DFT results

tetragonal (P42/nmc) HfO2 with Gd on 12.5% of the cation sites, Ti on 6.25% of the cation sites and compensating vacancies on 3.12% of the O sites (stress-free, one quasi-random Hf26Gd4Ti2O62 cell) was studied in PBEsol (remark: the same calculation in r2SCAN+rVV10 missed its lab check; the tetragonal cell is distorted, and is tetragonal only on average; nearer to cubic than to tetragonal), where its mean strain-clamped static permittivity, electronic plus ionic equals 24.6, its lowest eigenvalue of the clamped static dielectric tensor equals 21.6, its intermediate principal static κ at fixed strain equals 25.3 and its largest eigenvalue of the static dielectric tensor at fixed strain equals 26.8.
adsorption structure of ClF<sub>3</sub> on bare, non-hydroxylated β-Ga<sub>2</sub>O<sub>3</sub>(010) (non-dissociative adsorption, θ = 0.73 nm⁻²) was studied in rev-vdW-DF2//r2SCAN+rVV10 (remark: not checked against measurements; the surface is metastable, as it has a lower form; at best metastable, as a reacted form is lower in r2SCAN+rVV10), where its E<sub>ads</sub> (negative for stable adsorption) equals -1.10 eV.
Within rev-vdW-DF2, TaCp adsorbed on N-terminated ε-TaN(10-11) is found to have a Bader net charge Q<sub>ads</sub> of 0.73 e, a change in work function due to adsorption of one adsorbate per 1.12 nm² of -0.49 eV and a largest harmonic frequency of the adsorbed species of 3156 1/cm.
P-site S in gallium phosphide (q = +1, without phonon-carrier scattering) was studied in HSE06 (partly with r2SCAN force constants) + T-matrix and Boltzmann transport (remark: the same calculation in r2SCAN missed its lab check on dopants that give free carriers; the defect's scattering is probably a little low), where its defect concentration for a 10% reduction in lattice thermal conductivity at 300 K equals 3.2e+19 cm⁻³ and its defect concentration for a 50% reduction in lattice thermal conductivity at 300 K equals 4.9e+20 cm⁻³.
Ti_Mo defect in a free-standing 2H-MoTe<sub>2</sub> monolayer was studied in r2SCAN+rVV10+SOC (remark: its spin or shape changed in this method; such values missed their lab check), where its ε(1+/0) − E<sub>v</sub> equals -0.23 eV, its donor ionization energy (1+/0) equals 1.27 eV, its charge-state transition energy E(+1/0) on the absolute vacuum scale equals -5.17 eV, its acceptor ionization energy (0/1−) equals 0.38 eV, its E<sub>c</sub> − ε(0/1−) equals 0.65 eV and its charge-state transition energy E(0/-1) on the absolute vacuum scale equals -4.56 eV.
Within r2SCAN, an O atom (bonded to 2 Ga and 1 Zn; 2.70 Å from the defect) at an O vacancy holding one H (charge +1; as H on metal; the missing O was bonded to 1 In, 1 Ga and 2 Zn; nearest metals Ga at 1.9 Å, In at 2.2 Å, Zn at 2.3 Å, Zn at 2.5 Å and Zn at 3.6 Å) in amorphous InGaZnO4 (cooled at 270 K/ps) (remark: such values missed their lab check; a learned potential made the glass; includes a lasting rearrangement of the glass) is found to have a ¹⁷O quadrupole coupling constant (C_Q) of 4.91 MHz and a η (EFG) of 0.11.
Within r2SCAN on HSE06 geometries, Si-site Ni in 4H-silicon carbide (4H polytype, charge +1, spin 1/2, on the hexagonal site of Si, about Cs symmetry, nucleus: C with 4 Si at 1.88 to 1.89 Å, 4.75 Å from the atom with the most spin) is found to have a net spin within the atom's Voronoi cell of 0.021 electrons.
dissociative electron attachment to gas-phase TaOCl<sub>2</sub> yielding TaCl<sub>2</sub>⁻ + O was studied in ωB97M-V//ωB97X-D3(BJ) (remark: not checked against measurements; a ground state's spin is unsure), where its 0 K thermochemical limit for the reaction equals 6.34 eV.
the vapor-phase abstraction reaction of AlF<sub>3</sub> with hydrogen atoms producing AlF<sub>2</sub> and HF was studied in ωB97M-V//ωB97X-D3(BJ), where its quantum tunnelling correction factor at 100 °C from the Eckart model for the highest transition state equals 1, its quantum tunnelling correction factor at 200 °C from the Eckart model for the highest transition state equals 1, its quantum tunnelling correction factor at 300 °C from the Eckart model for the highest transition state equals 1 and its quantum tunnelling correction factor at 400 °C from the Eckart model for the highest transition state equals 1.
Sb on B's site in zinc-blende BP (F-43m) (neutral, 1e20 defects/cm³) was studied in PBEsol (partly with r2SCAN force constants) + T-matrix and Boltzmann transport (remark: the same calculation in r2SCAN missed its lab check; rough, as its electronic state depends on the k-points), where its κ<sub>ph</sub> at T = 200 K equals 169 W/m·K, its κ<sub>ph</sub> at T = 400 K equals 107 W/m·K and its κ<sub>ph</sub> at T = 600 K equals 83.6 W/m·K.
Within r2SCAN+rVV10, an individual Sb atom on the (0001) surface of Co (remark: not checked against measurements; the program warned about an electronic state) is found to have an adatom adsorption energy E<sub>ads</sub> (gas-phase atom as zero, negative if bound) of -3.981 eV.
MoOBr(ads) on Mo<sub>3</sub>Si(110) with Si termination was studied in r2SCAN+rVV10//rev-vdW-DF2 (remark: the same calculation in rev-vdW-DF2 missed its lab check on binding energies), where its adsorption Gibbs free energy ΔG<sub>ads</sub>(T, p) at T = 200 °C and p = 10 Pa, harmonic approximation equals -3.69 eV, its adsorption Gibbs free energy ΔG<sub>ads</sub>(T, p) at T = 300 °C and p = 10 Pa, harmonic approximation equals -3.39 eV and its adsorption Gibbs free energy ΔG<sub>ads</sub>(T, p) at T = 400 °C and p = 10 Pa, harmonic approximation equals -3.10 eV.
Within harmonic transition-state theory on optB88-vdW//rev-vdW-DF2, the reaction AlH(Me-amd)* → Al(Me-amd)* + H* on Al/Ni-terminated NiAl(110) (Me-amd: N,N'-dimethylacetamidinate) (remark: the same calculation in rev-vdW-DF2 missed its lab check on barriers) is found to have a log10(k<sub>f</sub>/s⁻¹) at 200 °C of 11.8, a log10(k<sub>f</sub>/s⁻¹) at 300 °C of 12.1, a log10(k<sub>f</sub>/s⁻¹) at 400 °C of 12.3 and a log10 of the reverse rate coefficient in s⁻¹ per surface site at 300 °C, for unit coverages of the reacting species of 11.5.
Within r2SCAN+rVV10 on rescaled rev-vdW-DF2 geometries, one C-for-Si substitution 4.6 Å deep in NiSi<sub>2</sub>(111) with Si termination (C displaced from the lattice site after relaxation) (remark: the same calculation in rev-vdW-DF2 missed its lab check on pure metals; a whole plane shifted sideways, so it may depend on the slab's size) is found to have a reaction energy for C substitution on the Si site, consuming CH<sub>4</sub>(g) and producing 2 H<sub>2</sub>(g) and Si(s) of 5.32 eV.
B-substituted rutile TiO<sub>2</sub> with interstitial hydrogen (8-f.u. supercell, 1 B_Ti, 1 H_i) (stress-free P1 cell, most stable atomic arrangement found, axes from the ideal rutile unit cell (a ≤ b)) was studied in r2SCAN+rVV10 (remark: not checked against measurements; from finite fields, so perhaps 2-3% low), where its clamped-ion permittivity ε<sub>∞</sub>,a equals 5.53, its bb component of the electronic dielectric tensor equals 5.46 and its ε<sub>∞</sub> along c equals 6.52.
One Cl atom captured by the Al monovacancy in cubic cobalt aluminide (Pm-3m, no. 221) (Cl with 8 Co and 1 Al neighbors) was studied in r2SCAN (remark: not checked against measurements; run without spin, though r2SCAN would give the crystal moments; the small cell strains the interstitial, raising its energy), where its E<sub>b</sub> of interstitial Cl to the vacancy (no ZPE, E<sub>b</sub> > 0 for attraction) equals 5.49 eV and its ZPE-corrected binding energy of interstitial chlorine to the vacancy (positive for attraction) equals 5.52 eV.